Simulation summary

## GaAl3P2Sb2 (space group Cm), (010) facet, 4.1-Å-thick slab
AM05 results
remark: doubtful: it includes the strain energy of another functional's geometry
surface formation energy: 0.5 J/m^2